DFT results

formula; symmetry; theory; result
orthorhombic CaAgGa; Imm2, #44; r²SCAN; "mean Bader basin volume (Ca) 14.6 Å³; mean Bader basin volume (Ag) 26.8 Å³; mean Bader basin volume (Ga) 24.1 Å³"
hexagonal HfZrCSe; P63mc, #186; r²SCAN; "mean Bader basin volume (Hf) 12.7 Å³; mean Bader basin volume (Zr) 13.2 Å³; mean Bader basin volume (C) 15.1 Å³; mean Bader basin volume (Se) 23.8 Å³"
orthorhombic V6AlSb; Amm2, #38; r²SCAN; "mean Bader basin volume (V) 13.0 Å³; mean Bader basin volume (Al) 14.8 Å³; mean Bader basin volume (Sb) 23.0 Å³"
tetragonal CsCO; I4/mmm, #139; r²SCAN; "mean Bader basin volume (Cs) 35.2 Å³; mean Bader basin volume (C) 11.2 Å³; mean Bader basin volume (O) 16.8 Å³"
tetragonal HfNiPtCu; I-4m2, #119; r²SCAN; "mean Bader basin volume (Hf) 12.1 Å³; mean Bader basin volume (Ni) 12.8 Å³; mean Bader basin volume (Pt) 20.0 Å³; mean Bader basin volume (Cu) 12.4 Å³"
tetragonal ScCo4B4; P42/nmc, #137; r²SCAN; "mean Bader basin volume (Sc) 9.6 Å³; mean Bader basin volume (Co) 10.2 Å³; mean Bader basin volume (B) 8.0 Å³"
orthorhombic La2Ni9Al16; Immm, #71; r²SCAN; "mean Bader basin volume (La) 21.1 Å³; mean Bader basin volume (Ni) 24.1 Å³; mean Bader basin volume (Al) 8.9 Å³"
monoclinic La2WO6; C2/c, #15; r²SCAN; "mean Bader basin volume (La) 18.2 Å³; mean Bader basin volume (W) 9.8 Å³; mean Bader basin volume (O) 14.3 Å³"
monoclinic Ba8Sn2Ge; C2/m, #12; r²SCAN; "mean Bader basin volume (Ba) 39.5 Å³; mean Bader basin volume (Sn) 63.6 Å³; mean Bader basin volume (Ge) 57.8 Å³"
triclinic C13H13NO2; P-1, #2; r2SCAN+rVV10; "mean Bader basin volume (C) 8.8 Å³; mean Bader basin volume (H) 6.4 Å³; mean Bader basin volume (O) 15.8 Å³; mean Bader basin volume (N) 17.8 Å³"
hexagonal Zr3NiPdAuZn3; P-6, #174; r²SCAN; "mean Bader basin volume (Zr) 14.5 Å³; mean Bader basin volume (Ni) 18.1 Å³; mean Bader basin volume (Pd) 22.4 Å³; mean Bader basin volume (Au) 22.8 Å³; mean Bader basin volume (Zn) 15.3 Å³"
orthorhombic LaAu2Zn; Pnma, #62; r²SCAN; "mean Bader basin volume (La) 21.7 Å³; mean Bader basin volume (Au) 24.7 Å³; mean Bader basin volume (Zn) 14.0 Å³"
tetragonal Ni9Sb2As; P4/mmm, #123; r²SCAN; "mean Bader basin volume (Ni) 11.0 Å³; mean Bader basin volume (Sb) 16.1 Å³; mean Bader basin volume (As) 14.3 Å³"
rhombohedral Eu2TeBr2; R-3m, #166; r2SCAN+rVV10; "mean Bader basin volume (Eu) 21.8 Å³; mean Bader basin volume (Te) 46.5 Å³; mean Bader basin volume (Br) 42.3 Å³"
Mg2CuIn8; P4/mmm; r²SCAN; "mean Bader basin volume (Mg) 8.4 Å³; mean Bader basin volume (Cu) 16.5 Å³; mean Bader basin volume (In) 28.0 Å³"
Ti3V3Sn2; R32; r²SCAN; "mean Bader basin volume (Ti) 12.7 Å³; mean Bader basin volume (V) 15.2 Å³; mean Bader basin volume (Sn) 25.8 Å³"